Computed values

YPt<sub>2</sub>Si<sub>2</sub> [P4/nmm] | rev-vdW-DF2 | density of states within about 0.2 eV of the Fermi level: 0.495 states/eV per atom